DFT results

monoanion [MoO(OH)4]⁻ in water solution, distorted square pyramidal, doublet; ωB97M-V/SMD//B3LYP-D4 with no outer waters; intrinsic atomic orbital charge on Mo 1.82 e; mean intrinsic atomic orbital charge per hydroxide ligand -0.53 e; intrinsic atomic orbital charge on the oxo ligand -0.70 e; intrinsic atomic orbital charge on the most positive H 0.385 e; spin population on Mo 0.99
[Mo(OH)4(H2O)2](aq), distorted octahedral, triplet; ωB97M-V/SMD//B3LYP-D4 with no outer waters; intrinsic atomic orbital charge on Mo 1.69 e; mean intrinsic atomic orbital charge per hydroxide ligand -0.50 e; mean intrinsic atomic orbital charge per water ligand 0.15 e; intrinsic atomic orbital charge on the most positive H 0.439 e; spin population on Mo 1.86
monoanion [MoCl(OH)3(H2O)2]⁻ in water solution, geometry: octahedral, multiplicity: 4; ωB97M-V/SMD//B3LYP-D4 with no outer waters (remark: a structure keeps a stray imaginary mode); intrinsic atomic orbital charge on Mo 1.34 e; intrinsic atomic orbital charge on the Cl ligand -0.71 e; mean intrinsic atomic orbital charge per hydroxide ligand -0.64 e; mean intrinsic atomic orbital charge per water ligand 0.14 e; intrinsic atomic orbital charge on the most positive H 0.433 e; spin population on Mo 2.79
monoanion [MoO2(H2PO4)2(OH)(H2O)]⁻ in water solution, distorted octahedral, singlet, ligand bound by 2 phosphoryl O, protonated at phosphoryl O ×4; ligand, in any protonation state: phosphate; ωB97M-V/SMD//B3LYP-D4 with no outer waters; intrinsic atomic orbital charge on Mo 1.88 e; mean intrinsic atomic orbital charge per H2PO4 ligand -0.68 e; mean intrinsic atomic orbital charge per oxo ligand -0.59 e; intrinsic atomic orbital charge on the hydroxide ligand -0.41 e; intrinsic atomic orbital charge on the water ligand 0.08 e; intrinsic atomic orbital charge on the most positive H 0.443 e